Formula	Space group	Case	Method	Defect formation energy [eV]
AlB2-type TiB2	P6/mmm	neutral O interstitial, 24-atom cell, B-rich	MACE-MPA-0 (machine-learned potential)	1.78